First-principles data

the elementary step cyclo[CH$_2$CH$_2$CH$_2$CHCHCH]* → 1,3-CHD* + H* over Ir(111) (chd: 1,3-cyclohexadiene) was studied in r²SCAN+rVV10//rev-vdW-DF2 (remark: the same calculation in rev-vdW-DF2 missed its lab check), where its forward barrier E$_a$,fwd, referenced to the adsorbed reactant equals 0.57 eV.
the bond scission of adsorbed SiH$_2$Br$_2$ that gives SiH$_2$Br* and Br* on molybdenum (110) was studied in r²SCAN+rVV10//rev-vdW-DF2 (remark: the same calculation in rev-vdW-DF2 missed its lab check; it probably has a faster way to split; further bonds break past the saddle), where its forward barrier E$_a$,fwd, referenced to the adsorbed reactant equals 0.17 eV and its E$_a$,app (from the gas-phase reactant) equals -2.86 eV.
the RuH$_2$(PF$_3$)$_2$_ads → RuH$_2$(PF$_3$)_ads + PF$_3$_ads step on the Ru/Si-terminated surface of CsCl-type RuSi(110) was studied in optB88-vdW//rev-vdW-DF2 (remark: the same calculation in rev-vdW-DF2 missed its lab check; the barrier may be too low, as DFT didn't follow the whole path), where its forward barrier E$_a$,fwd, referenced to the adsorbed reactant equals 0.99 eV.
Within RPBE//rev-vdW-DF2, the reaction Rh(acac)(CO)* → Rh(acac)* + CO* on Rh(211) (acac: acetylacetonate) is found to have a forward barrier E$_a$,fwd, referenced to the adsorbed reactant of 0.51 eV.
SiCl$_2$CH$_3$* dissociation into CH$_3$* + SiCl$_2$* on the silicon-terminated (210) surface of TiSi (b < c < a setting) was studied in rev-vdW-DF2 (remark: this method missed its lab check), where its forward barrier E$_a$,fwd, referenced to the adsorbed reactant equals 1.36 eV.
Within rev-vdW-DF2, the reaction HMe-amd* → Me-amd* + H* on Al/Ni-terminated NiAl(110) (HMe-amd: N,N'-dimethylacetamidine, Me-amd: N,N'-dimethylacetamidinate) (remark: this method missed its lab check) is found to have a forward barrier E$_a$,fwd, referenced to the adsorbed reactant of 0.52 eV and an E$_a$,app (from the gas-phase reactant) of -0.81 eV.
Within r²SCAN+rVV10//rev-vdW-DF2, the elementary step Pt(CH$_2$CHCH$_2$)(CH$_2$CHCH)* → Pt(CH$_2$CHCH$_2$)* + CH$_2$CHCH* on Si-terminated PtSi(011) (b < a < c setting) (remark: the same calculation in rev-vdW-DF2 missed its lab check; the barrier may be far too high, as the path may not begin at the reactant's lowest pose; DFT didn't follow the whole path) is found to have a forward barrier E$_a$,fwd, referenced to the adsorbed reactant of 0.95 eV.
the reaction Mo(NH2)I* → MoI* + NH2* on Mo/N-terminated β-Mo2N(001) was studied in RPBE//rev-vdW-DF2 (remark: the program warned about an electronic state), where its forward barrier E$_a$,fwd, referenced to the adsorbed reactant equals 1.19 eV.
Within optB88-vdW//rev-vdW-DF2, splitting of chemisorbed CH$_2$NH$_2$ into adsorbed CH$_2$NH and a hydrogen adatom on Si-terminated TaSi$_2$(10-12) (remark: the same calculation in rev-vdW-DF2 missed its lab check) is found to have a forward barrier E$_a$,fwd, referenced to the adsorbed reactant of 1.26 eV.
Al(C$_2$H$_5$)$_2$F* → Al(C$_2$H$_5$)F* + C$_2$H$_5$* on Al-terminated RuAl(100) was studied in r²SCAN+rVV10//rev-vdW-DF2 (remark: the same calculation in rev-vdW-DF2 missed its lab check), where its forward barrier E$_a$,fwd, referenced to the adsorbed reactant equals 1.21 eV and its E$_a$,app (from the gas-phase reactant) equals -1.15 eV.
Within rev-vdW-DF2, the reaction Ru(EtCp)(dmpd)* → Ru(CH3C(CH)CHC(CH2)CH3)(EtCp)* + H* on Ru(0001) precovered with 10.1 H per nm² (1.59 nm² cell, dmpd: 2,4-dimethylpentadienyl) (remark: this method missed its lab check on clean surfaces' barriers; the search may have missed a lower arrangement of the layer) is found to have a forward barrier E$_a$,fwd, referenced to the adsorbed reactant of 0.65 eV and a ΔE$_{TS}$ relative to the clean surface (gas-phase reference for both) of 0.46 eV.
Within r²SCAN+rVV10//rev-vdW-DF2, the reaction OH* → H* + O* on Mo/Si-terminated tetragonal MoSi2(110) (remark: the same calculation in rev-vdW-DF2 missed its lab check) is found to have a forward barrier E$_a$,fwd, referenced to the adsorbed reactant of 0.79 eV.
Within optB88-vdW//rev-vdW-DF2, the reaction Al(N(CH3)2)I2* → AlI2* + N(CH3)2* on Al-terminated θ-CuAl2(001) (remark: the same calculation in rev-vdW-DF2 missed its lab check) is found to have a forward barrier E$_a$,fwd, referenced to the adsorbed reactant of 0.88 eV and an E$_a$,app (from the gas-phase reactant) of -1.62 eV.
Within r²SCAN+rVV10//rev-vdW-DF2, splitting of chemisorbed CH$_3$CH$_2$CH$_2$ into adsorbed CH$_3$CHCH$_2$ and a hydrogen adatom on Si-terminated Mo$_3$Si(110) (remark: the same calculation in rev-vdW-DF2 missed its lab check) is found to have a forward barrier E$_a$,fwd, referenced to the adsorbed reactant of 1.19 eV.
the reaction Rh(CH3C(O)CC(CH3)O)(acac)* → Rh(acac)* + CH3C(O)CC(CH3)O* on Al/Rh-terminated RhAl(110) (acac: acetylacetonate) was studied in r²SCAN+rVV10//rev-vdW-DF2 (remark: the same calculation in rev-vdW-DF2 missed its lab check; the barrier may be too low, as DFT didn't follow the whole path), where its forward barrier E$_a$,fwd, referenced to the adsorbed reactant equals 0.51 eV.
Within r²SCAN+rVV10//rev-vdW-DF2, the reaction CH3C(CH2)(CH3)N* → CH3C(CH2)CH3* + N* on Si-terminated Mo5Si3(110) (remark: the same calculation in rev-vdW-DF2 missed its lab check) is found to have a forward barrier E$_a$,fwd, referenced to the adsorbed reactant of 1.05 eV.
the reaction Ni(cyclo[CCHCHCHCH])(Cp)* → Ni(Cp)* + cyclo[CCHCHCHCH]* on Si-terminated NiSi2(111) was studied in rev-vdW-DF2 (remark: this method missed its lab check), where its forward barrier E$_a$,fwd, referenced to the adsorbed reactant equals 0.23 eV.
the surface reaction cyclo[CH(SiH$_2$)CHCHCHCH]* → cyclo[CH(SiH)CHCHCHCH]* + H* on a C54-TiSi$_2$(111) surface terminated by Si was studied in rev-vdW-DF2 (remark: this method missed its lab check), where its forward barrier E$_a$,fwd, referenced to the adsorbed reactant equals 0.27 eV.
Within r²SCAN+rVV10//rev-vdW-DF2, the reaction CHC* → CH* + C* on Ni/Si-terminated NiSi(010) (axes b < a < c) (remark: the same calculation in rev-vdW-DF2 missed its lab check; the saddle has no imaginary mode on a rigid slab; the barrier may be too low, as DFT didn't follow the whole path) is found to have a forward barrier E$_a$,fwd, referenced to the adsorbed reactant of 0.82 eV.
Within optB88-vdW//rev-vdW-DF2, surface decomposition of SiH$_3$CH$_3$* to SiH$_2$CH$_3$* + H* on the Si termination of tetragonal-phase WSi$_2$(112) (remark: the same calculation in rev-vdW-DF2 missed its lab check) is found to have a forward barrier E$_a$,fwd, referenced to the adsorbed reactant of 0.42 eV and an E$_a$,app (from the gas-phase reactant) of 0.04 eV.
the reaction AlH(N(CH3)3)* → AlH* + N(CH3)3* on Al-terminated γ-TiAl(110) was studied in RPBE//rev-vdW-DF2, where its forward barrier E$_a$,fwd, referenced to the adsorbed reactant equals 0.27 eV.
Within r²SCAN+rVV10//rev-vdW-DF2, the surface reaction Al(CH$_3$CH(CH$_2$)CH$_3$)(acac)(ads) → Al(CH$_3$CH(CH$_2$)CH$_3$)(ads) + acac(ads) on CoAl(110) with Al/Co termination (acac: acetylacetonate) (remark: the same calculation in rev-vdW-DF2 missed its lab check; the program warned about an electronic state; the saddle has no imaginary mode on a rigid slab; DFT didn't follow the whole path; the slab's lower magnetic state isn't used) is found to have a forward barrier E$_a$,fwd, referenced to the adsorbed reactant of 0.86 eV.
Within RPBE//rev-vdW-DF2, splitting of chemisorbed N(CH$_3$)$_3$ into adsorbed CH$_3$N(CH$_2$)CH$_3$ and a hydrogen adatom on Al-terminated Al$_3$Ti(110) is found to have a forward barrier E$_a$,fwd, referenced to the adsorbed reactant of 1.72 eV and an E$_a$,app (from the gas-phase reactant) of 1.45 eV.
the surface reaction SiH$_3$N(C(CH$_3$)(NCH$_3$))(CH$_3$)(ads) → Me-amd(ads) + SiH$_3$(ads) on CoSi(100) (Co/Si termination) (Me-amd: N,N'-dimethylacetamidinate) was studied in rev-vdW-DF2 (remark: this method missed its lab check; it probably has a faster way to split; only an estimate, as no saddle converged), where its forward barrier E$_a$,fwd, referenced to the adsorbed reactant equals 0.13 eV and its E$_a$,app (from the gas-phase reactant) equals -2.60 eV.